Si atom adsorbed on the Si-terminated (101) surface of WSi2 (space group C11b), unreconstructed, termination with the lowest surface energy by PBEsol (remark: the same calculation in r2SCAN missed its lab check on pure metals' adatoms; this ideal face wouldn't be stable in equilibrium) -> migration energy along [010] 0.56 eV, migration energy barrier transverse to [010] 0.62 eV